Simulation summary

hexagonal La2O2S in P-3m1, trigonal by r2SCAN + SOC → valence-band spin splitting 0.00 meV, spin-splitting coefficient αVB 0.00 eV Å, SOC-induced conduction-band spin splitting 0.00 meV, spin-splitting strength α in the conduction band 0.00 eV Å
Ga2TeSeS in Cc by HSE06 → calculated band gap 1.1 eV
Y2CrFe in R3m by r2SCAN → average Bader charge of Y 1.07 e, average Bader charge of Cr -0.64 e, average Bader charge of Fe -1.49 e
CrAmO6 in C2, monoclinic by r2SCAN+rVV10 → in-plane electron mass 6.3 m0, density-of-states mass of conduction electrons 5.0 m0, Nc at 300 K 2.8e+20 per cm³, energy offset of the next same-spin conduction band 0.56 eV, energy separation to the opposite-spin conduction band minimum 0.90 eV, valence-band hole effective mass 6.5 m0
Ba3ZnPu2O9 in P-3m1 by r2SCAN → volume 15 Å^3/atom
Sr8Bi5I in I-4 by r2SCAN+rVV10 → second-order elastic constant C16 1.0 GPa
Sr2AuGa4Al3 in P-4m2, tetragonal by r2SCAN → DOS(EF) (with SOC) 0.26 per eV per atom
La2RhSn3 in Cm, monoclinic by r2SCAN → real part of the dielectric function at 633 nm -0.94, optical dielectric constant (imaginary part, 633 nm) 21